{"formula": "zinc-blende InP", "case": "nearest-neighbor O_P–N_P pair, charge 0, spin 1/2, about Cs symmetry, nucleus: O with 3 In at 2.19 to 2.20 Å, part of the defect, 3.15 Å from the atom with the most spin", "xc": "PBEsol on HSE06 geometries", "isotropic ¹⁷O hyperfine coupling a [MHz]": -98.2, "axial ¹⁷O hyperfine coupling b (A∥ = a + 2b) [MHz]": -4.64, "quadrupole coupling eQVzz/h of ¹⁷O [MHz]": 5.19, "net spin on the atom (in its Voronoi cell) [electrons]": 0.074}
{"formula": "free-standing (111) slab of polar orthorhombic (Pca21) Hf0.5Zr0.5O2 with 6 cation layers", "case": "polar axis c, Hf and Zr in alternate planes, with 1 × (OH⁻ added on the positive face and H⁺ added on the negative face), doped with 1 Sr for Hf and 1 O vacancy per 45 Å² cell, dopants in the middle layers", "xc": "r²SCAN+rVV10", "remark": "not checked against measurements; the doped film is only metastable; sensitive to the arrangement of H; the k-mesh can miss a band edge", "ionisation energy (polarization's positive face) [eV]": 6.58, "ionisation energy (polarization's negative face) [eV]": 4.89, "electron affinity (polarization's positive face) [eV]": 3.22, "electron affinity (polarization's negative face) [eV]": 1.53, "calculated band gap (counting any surface states) [eV]": 3.36}